BiScO4 (P2/c)
functional: Boltzmann equation in r2SCAN+rVV10
wave-like tunneling fraction of the lattice thermal conductivity at 300 K from r2SCAN with van der Waals corrections: 2.48 %
lattice thermal conductivity anisotropy ratio κ_max/κ_min at 300 K (BTE, r2SCAN): 1.23
lattice thermal conductivity along the least conductive direction at 300 K (BTE, r2SCAN): 10.23 W/mK
mean phonon Γ/ω (r2SCAN+vdW, 300 K): 1.2 %
BTE-calculated mean phonon thermal conductivity κ_ph at 300 K using the r²SCAN functional: 11.55 W/mK